DFT results

When NiCoAs2 (#164) is calculated with DFT (r2SCAN), the calculated E_gap is 0.00 eV.
When a neutral vacancy on the In sublattice (site 3 of 3) in AlIn5P6 (#115) (24-site supercell, all Δμ = 0 relative to the elemental phases) is calculated with PBE+rVV10L (remark: doubtful: it includes the strain energy of another functional's geometry), the formation energy E_f is 4.29 eV.
When a (10-10) slab of HgS (#186) (7.4 Å slab) is calculated with r2SCAN+D3(BJ), the electron affinity (EA) is 5.01 eV.
When a sheet of Sn2SSe3 (P21/m) (1 layer) is calculated with PET-OMat-S+D3(BJ) (machine-learned potential), the ΔEf is -0.33 eV/atom.
We ran PBE+D3(BJ) on Te-site Cl in Pt2SSe2Te (#156) (25% Cl-doped) (remark: doubtful: it relaxed to a cell whose proportions differ from the given one's by over 8%) and found that its electronic density of states near the Fermi level (within about 0.4 eV) is 0.324 states/eV per atom.
When a (10-10) slab of Ga3PAs2 (#186) (10.2 Å slab) is calculated with r2SCAN+D3(BJ), the calculated smallest direct gap is 1.298 eV.
When Cu-site Ag (site 1 of 3) in Cu2TiZr (#8) (1 of 12 replaced) is calculated with DFT (PBEsol), the unit-cell edge length a is 6.230 Å, the cell parameter along the b axis is 8.265 Å, the lattice constant c is 4.955 Å, the mean dopant–neighbour distance over the 10 closest atoms is 2.773 Å and the lattice volume change on a per-atom basis is 1.597 %.
When MgFeF4 (Cmmm) is calculated with mBJ, the maximum local spin moment is 3.794 Bohr magnetons.
When Si-site Sb (10-fold site) in NiCoSi4 (#59) (1 of 16 replaced) is calculated with DFT (PBEsol), the unit-cell edge length a is 3.816 Å, the cell parameter along the b axis is 5.378 Å, the lattice constant c is 7.666 Å, the mean dopant–neighbour distance over the 10 closest atoms is 2.634 Å and the lattice volume change on a per-atom basis is 3.683 %.
We ran PET-OMAD-S (machine-learned potential) on the (11-20) surface of YLuAsBi (R3m) (8.4 Å film) and found that its γ_surf is 0.99 J m-2.
We ran DFT (LDA) on GaIn3Te2Se2 (#5) and found that its calculated E_gap is 0.25 eV.
When ilmenite-type ZnTiO3 (R-3) is calculated with DFT (PBEsol), the V/N is 10.2 Å³/atom.
When In-site Ti (site 1 of 3) in Al5In3N8 (#6) (1 of 6 replaced) is calculated with DFT (PBEsol) (remark: doubtful), the net magnetic moment of the simulation cell (spin only) is 0.493 Bohr magnetons and the maximum local spin moment is 0.258 Bohr magnetons.
When NbBi2LiO6 (#6) is calculated with SevenNet-0 (machine-learned potential), the V/N is 17.0 Å³/atom.
When a (10-10) slab of 4H-SiC (#186) (5.3 Å slab, dangling bonds saturated with H) is calculated with PBE+D3(BJ), the electron affinity (EA) is 1.69 eV.
We ran PBE+D3(BJ) on a 2D slab of BiSb3Se4Te2 (#6) (1-layer slab) and found that its average nearest-neighbor distance is 2.848 Å, its height difference Δz between the highest and lowest atoms is 7.246 Å, its unit-cell edge length a is 4.108 Å and its cell parameter along the b axis is 7.128 Å.
We ran PET-OMAD-S+D3(BJ) (machine-learned potential) on ZrHfBr7Cl (#1) and found that its ΔEf is -1.68 eV/atom.
We ran DFT (LDA) on NbTaV2O8 (#6) and found that its mass per unit volume is 6.633 g/cc, its average nearest-neighbor distance is 1.909 Å, its unit-cell edge length a is 4.627 Å, its cell parameter along the b axis is 2.939 Å, its lattice constant c is 9.275 Å and its β angle of the conventional unit cell is 90.18 degrees.
We ran CHGNet 0.3.0 (machine-learned potential) on AlCo (#166) and found that its V/N is 13.1 Å³/atom.
When a (100) slab of Hg5S2Se2Te (#44) (4.3 Å slab) is calculated with PET-OMat-S (machine-learned potential), the γ_surf is 0.08 J m-2.
When a (110) slab of AuTi (approximately 7 Å thick, with Pt on the outermost Au sites) is calculated with DFT (r2SCAN), the magnetization M is 0.31 μB/atom.
We ran DFT (PBEsol) on Ga substituting for Zn (site 2 of 2) in 4H-ZnS (P63mc) (under +1.6% of biaxial strain in the (0001) plane, 1 in 16) and found that its unit-cell edge length a is 3.847 Å, its lattice constant c is 12.35 Å, its mean dopant–neighbour distance over the 4 closest atoms is 2.427 Å and its lattice volume change on a per-atom basis is 0.542 %.
We ran DFT (PBE) on neutral antisite Bi on the Te sublattice in BiCuOTe (#129) (32-atom supercell) (remark: doubtful: the average over energy may be far from the value at the Fermi level itself, and can even change the other way) and found that its electronic density of states near the Fermi level (within about 0.4 eV) is 0.171 states/eV per atom.
When a (111) slab of diamond (C) (6.2 Å slab, dangling bonds saturated with H) is calculated with hybrid DFT (HSE06), the calculated smallest direct gap is 3.651 eV. Experimentally, bulk C (diamond, Fd-3m) has a smallest direct gap of 7.3 eV.